First-principles data

* YCr₄Cm₃O₁₂ (Pm, no. 6): r2SCAN+U occupation n_4d per Y atom 1.1, occupied Y 4d band center relative to the valence band maximum -3.78 eV, occupation n_3d per Cr atom 4.1, occupied Cr 3d band center relative to the valence band maximum -2.40 eV, per-atom curium 6d orbital population (occupied states) 1.2, centre of the filled Cm 6d band with respect to the valence band maximum -3.85 eV
* Ga₅Rh₃Y₂ (Ibam, no. 72): r²SCAN occupation n_4d per Y atom 2.0, centroid of the occupied Y 4d PDOS (EF = 0) -2.47 eV, occupation n_4d per Rh atom 8.3, centroid of the occupied Rh 4d PDOS (EF = 0) -2.60 eV, occupation n_4s per Ga atom 1.1, centroid of the occupied Ga 4s PDOS (EF = 0) -6.71 eV
* As₃PdPt₄Sr₂ (P4̄m2, no. 115): r²SCAN occupation n_4d per Pd atom 9.5, centroid of the occupied Pd 4d PDOS (EF = 0) -2.49 eV, occupation n_5d per Pt atom 9.0, centroid of the occupied Pt 5d PDOS (EF = 0) -3.48 eV, occupation n_4s per As atom 1.7, centroid of the occupied As 4s PDOS (EF = 0) -11.85 eV
* Ga₆HfTa (P4/mmm, no. 123): r²SCAN occupation n_5d per Hf atom 3.4, centroid of the occupied Hf 5d PDOS (EF = 0) -2.64 eV, occupation n_5d per Ta atom 4.3, centroid of the occupied Ta 5d PDOS (EF = 0) -2.67 eV, occupation n_4s per Ga atom 1.0, centroid of the occupied Ga 4s PDOS (EF = 0) -6.84 eV
* HoIn (Pm3̄m, no. 221): r²SCAN occupation n_5d per Ho atom 2.2, centroid of the occupied Ho 5d PDOS (EF = 0) -2.16 eV, occupation n_5s per In atom 1.1, centroid of the occupied In 5s PDOS (EF = 0) -6.01 eV, occupation n_5p per In atom 2.2, centroid of the occupied In 5p PDOS (EF = 0) -2.41 eV
* Ca₂MgRhSr (P4/mmm, no. 123): r²SCAN occupation n_4d per Rh atom 9.1, centroid of the occupied Rh 4d PDOS (EF = 0) -1.95 eV
* C₂₀H₁₄ClNO₃ (P1̄, no. 2): r2SCAN+rVV10 occupation n_2p per C atom 2.7, occupied C 2p band center relative to the valence band maximum -5.15 eV, occupation n_1s per H atom 0.6, occupied H 1s band center relative to the valence band maximum -6.24 eV, occupation n_2p per O atom 4.5, occupied O 2p band center relative to the valence band maximum -4.92 eV
* Ag2In3Sn4 (C2/m): r²SCAN occupation n_5s per Sn atom 1.5, centroid of the occupied Sn 5s PDOS (EF = 0) -6.89 eV, occupation n_5p per Sn atom 2.6, centroid of the occupied Sn 5p PDOS (EF = 0) -2.92 eV
* YZr₃ (Cmcm, no. 63): r²SCAN occupation n_4d per Y atom 2.2, centroid of the occupied Y 4d PDOS (EF = 0) -1.31 eV, occupation n_4d per Zr atom 3.0, centroid of the occupied Zr 4d PDOS (EF = 0) -1.22 eV
* LaS₆Sm₂Tl₃ (C2/m, no. 12): r2SCAN+rVV10 occupation n_6s per Tl atom 1.9, occupied Tl 6s band center relative to the valence band maximum -4.41 eV, occupation n_6p per Tl atom 0.9, occupation n_5d per La atom 1.7, occupation n_4f per La atom 0.2, occupied La 4f band center relative to the valence band maximum -1.78 eV
* AuHfNTi (Cmcm, no. 63): r²SCAN occupation n_5d per Hf atom 2.9, centroid of the occupied Hf 5d PDOS (EF = 0) -3.15 eV, occupation n_3d per Ti atom 2.7, centroid of the occupied Ti 3d PDOS (EF = 0) -2.66 eV, occupation n_5d per Au atom 9.5, centroid of the occupied Au 5d PDOS (EF = 0) -5.25 eV
* PdY (Cmcm, no. 63): r²SCAN occupation n_4d per Y atom 1.9, centroid of the occupied Y 4d PDOS (EF = 0) -2.23 eV, occupation n_4d per Pd atom 9.3, centroid of the occupied Pd 4d PDOS (EF = 0) -3.41 eV
* Al₂FeHf₂Ir₂Mg (P4̄m2, no. 115): r²SCAN occupation n_3p per Al atom 2.6, centroid of the occupied Al 3p PDOS (EF = 0) -3.42 eV
* CrK₃Pu₂Se₆ (C2/m, no. 12): r2SCAN+rVV10 occupation n_3p per K atom 6.0, occupied K 3p band center relative to the valence band maximum -14.43 eV, occupation n_3d per Cr atom 4.6, occupied Cr 3d band center relative to the valence band maximum -2.65 eV, occupation n_6d per Pu atom 2.0, occupation n_5f per Pu atom 5.3
* Cs2RbV3F12 (P-1): r2SCAN+U occupation n_5p per Cs atom 6.0, occupied Cs 5p band center relative to the valence band maximum -7.49 eV, occupation n_4p per Rb atom 6.0, occupied Rb 4p band center relative to the valence band maximum -9.59 eV, occupation n_3d per V atom 2.9, occupied V 3d band center relative to the valence band maximum -2.48 eV
* Ir₈La₃Sn (R3m, no. 160): r²SCAN occupation n_5d per La atom 2.3, centroid of the occupied La 5d PDOS (EF = 0) -3.03 eV, occupation n_4f per La atom 0.3, centroid of the occupied La 4f PDOS (EF = 0) -1.84 eV, occupation n_5d per Ir atom 7.9, centroid of the occupied Ir 5d PDOS (EF = 0) -2.62 eV